2H-AlN, complex formed by a Si substitutional on Al and interstitial N, charge -1, spin 1/2, about C1 symmetry, nucleus: Al with 4 N at 1.86 to 1.90 Å, 4.98 Å from the atom with the most spin by HSE06 (remark: this charge is never the stable one) → quadrupole coupling eQVzz/h of ²⁷Al 2.83 MHz, field-gradient asymmetry η 0.53, net spin on the atom (in its Voronoi cell) 0.007 electrons, net s spin on the atom (in its PAW sphere) 0.003 electrons, net p spin on the atom (in its PAW sphere) 0.002 electrons
θ-Al2O3 in C2/m, Ga on Al's site next to Mg on Al's site, charge 0, spin 1/2, on the Al site with 4 O at a mean 1.77 Å and the Al site with 6 O at a mean 1.93 Å, about C1 symmetry, nucleus: Al with 6 O at 1.87 to 1.97 Å, 1.97 Å from the atom with the most spin by r2SCAN on HSE06 geometries (remark: HSE06, which gave the structure, may spread the hole too far) → quadrupole coupling eQVzz/h of ²⁷Al 4.02 MHz, net spin on the atom (in its Voronoi cell) -0.006 electrons